{"formula": "stannite Cu2HgSnSe4", "sg": "I-42m, tetragonal", "case": "+1.2% (001) biaxial strain", "xc": "PBEsol", "strain energy Es [meV/atom]": 1.193, "average in-plane stress (σxx + σyy)/2 (tensile > 0) [GPa]": 0.683}
{"formula": "Ga4AlInN6", "sg": "R3, rhombohedral", "case": "+1% (11-20) biaxial strain", "xc": "PBEsol", "strain energy Es [meV/atom]": 2.478, "average in-plane stress (σxx + σyy)/2 (tensile > 0) [GPa]": 3.458}
{"formula": "tetragonal calcium titanium trioxide", "sg": "I4/mcm, tetragonal", "case": "+1.5% uniaxial strain parallel to [110]", "xc": "MACE-MPA-0 (machine-learned potential)", "strain energy Es [meV/atom]": 1.976, "axial stress under uniaxial loading (tensile positive) [GPa]": 3.619}
{"formula": "Co2PtNi", "sg": "Amm2", "case": "-3% biaxial strain in the (100) plane", "xc": "SevenNet-l3i5 (machine-learned potential)", "strain energy Es [meV/atom]": 31.34, "average in-plane stress (σxx + σyy)/2 (tensile > 0) [GPa]": -14.95}
{"formula": "Sn5STe4", "sg": "R-3m", "case": "+1% biaxial strain in the (10-10) plane", "xc": "SevenNet-0 (machine-learned potential)", "strain energy Es [meV/atom]": 0.872, "average in-plane stress (σxx + σyy)/2 (tensile > 0) [GPa]": 0.470}
{"formula": "Ge5Si4C", "sg": "Imm2, orthorhombic", "case": "+1% (001) biaxial strain", "xc": "SevenNet-l3i5 (machine-learned potential)", "strain energy Es [meV/atom]": 1.271, "average in-plane stress (σxx + σyy)/2 (tensile > 0) [GPa]": 1.044}
{"formula": "Mn3Sn", "sg": "P63/mmc, hexagonal", "case": "+3.6% shear deformation between [0001] and [1-100]", "xc": "PET-OMat-S (machine-learned potential)", "strain energy Es [meV/atom]": 4.160, "tangential stress [GPa]": 2.829}
{"formula": "Hg2Mg5S4Se3", "sg": "R3m, rhombohedral", "case": "+3% (11-20) biaxial strain", "xc": "r2SCAN", "strain energy Es [meV/atom]": 11.51, "average in-plane stress (σxx + σyy)/2 (tensile > 0) [GPa]": 2.521}
{"formula": "Ge2SeTe", "sg": "Cm", "case": "-1.5% biaxial strain in the (001) plane", "xc": "SevenNet-0 (machine-learned potential)", "strain energy Es [meV/atom]": 1.434, "average in-plane stress (σxx + σyy)/2 (tensile > 0) [GPa]": -0.553}
{"formula": "Ti5Al", "sg": "Cmmm", "case": "-1.6% biaxial strain in the (001) plane", "xc": "EAM (force field)", "strain energy Es [meV/atom]": 4.073, "average in-plane stress (σxx + σyy)/2 (tensile > 0) [GPa]": -2.445}
{"formula": "ordered Ge0.5Si0.5O2", "sg": "P-421m, tetragonal", "case": "+1.6% (001) biaxial strain", "xc": "PET-OMAD-S (machine-learned potential)", "strain energy Es [meV/atom]": 5.430, "average in-plane stress (σxx + σyy)/2 (tensile > 0) [GPa]": 6.050}
{"formula": "Ru6In5Sn", "sg": "Cmmm, orthorhombic", "case": "+1% (001) biaxial strain", "xc": "MACE-MPA-0 (machine-learned potential)", "strain energy Es [meV/atom]": 2.484, "average in-plane stress (σxx + σyy)/2 (tensile > 0) [GPa]": 2.336}
{"formula": "WTeO6", "sg": "P6/mmm, hexagonal", "case": "+2.4% equibiaxial strain in (11-20), other strain components zero", "xc": "PBEsol", "strain energy Es [meV/atom]": 21.26, "average in-plane stress (σxx + σyy)/2 (tensile > 0) [GPa]": 9.618}
{"formula": "BaYAgSe3", "sg": "Cmcm, orthorhombic", "case": "-2% (001) biaxial strain", "xc": "MACE-MPA-0 (machine-learned potential)", "strain energy Es [meV/atom]": 6.853, "average in-plane stress (σxx + σyy)/2 (tensile > 0) [GPa]": -2.068}
{"formula": "Mn4Ni5", "sg": "I4/mmm", "case": "+3% biaxial strain in the (001) plane", "xc": "r2SCAN", "remark": "not the ground state; doubtful", "strain energy Es [meV/atom]": 11.00, "average in-plane stress (σxx + σyy)/2 (tensile > 0) [GPa]": 4.443}
{"formula": "Ca3SiO", "sg": "Imma", "case": "-1% uniaxial strain along [100]", "xc": "MACE-MPA-0+D3(BJ) (machine-learned potential)", "strain energy Es [meV/atom]": 0.751, "axial stress under uniaxial loading (tensile positive) [GPa]": -1.169}
{"formula": "BaNiO2", "sg": "Cmcm", "case": "+1.6% biaxial strain in the (100) plane", "xc": "HSE06", "remark": "doubtful: two programs disagree under PBEsol", "strain energy Es [meV/atom]": 4.095}
{"formula": "Nb4InGaC2", "sg": "P-6m2, hexagonal", "case": "-0.8% (0001) biaxial strain", "xc": "PET-MAD-S 1.6 (machine-learned potential)", "strain energy Es [meV/atom]": 1.600, "average in-plane stress (σxx + σyy)/2 (tensile > 0) [GPa]": -2.149}
{"formula": "Hf5N4", "sg": "I4/m, tetragonal", "case": "-2.4% (110) biaxial strain", "xc": "r2SCAN", "strain energy Es [meV/atom]": 23.55, "average in-plane stress (σxx + σyy)/2 (tensile > 0) [GPa]": -12.39}
{"formula": "SiC2N4", "sg": "Pn-3m", "case": "+2% biaxial strain in the (001) plane", "xc": "r2SCAN", "strain energy Es [meV/atom]": -0.448, "average in-plane stress (σxx + σyy)/2 (tensile > 0) [GPa]": -0.200}
{"formula": "orthorhombic antiperovskite Ba3GeO", "case": "+3.6% shear deformation between [001] and [100]", "xc": "r2SCAN", "strain energy Es [meV/atom]": 2.845, "tangential stress [GPa]": 0.815}
{"formula": "ordered Zn0.5Cd0.5Te", "sg": "P-4m2, tetragonal", "case": "+3% uniaxial strain parallel to [110]", "xc": "bond-order (force field)", "strain energy Es [meV/atom]": 3.522, "axial stress under uniaxial loading (tensile positive) [GPa]": 1.258}
{"formula": "RbCdInI4Br2", "sg": "C2, monoclinic", "case": "+1.5% (001) biaxial strain", "xc": "PBEsol", "strain energy Es [meV/atom]": 1.276, "average in-plane stress (σxx + σyy)/2 (tensile > 0) [GPa]": 0.355}
{"formula": "NaSbO3 (sodium metaantimonate)", "sg": "Cmcm, orthorhombic", "case": "+2% uniaxial strain parallel to [010]", "xc": "r2SCAN", "strain energy Es [meV/atom]": 4.033, "axial stress under uniaxial loading (tensile positive) [GPa]": 5.511}